Simulation summary

Zr2Ni15Zn2 (R-3m) | r2SCAN with spin–orbit coupling | magnetocrystalline anisotropy K: 0.19 MJ/m³ | magnetocrystalline anisotropy energy: 0.018 meV per magnetic atom | μ₀H_a: 1.9 T | magnetic hardness parameter κ: 1.98 | upper bound on (BH)_max: 12 kJ/m³ | spin magnetization: 0.25 T
La2CoGeN (P21/m) | r2SCAN with spin–orbit coupling | magnetocrystalline anisotropy K: 0.90 MJ/m³ | magnetocrystalline anisotropy energy: 0.59 meV per magnetic atom | spin magnetization: 0.16 T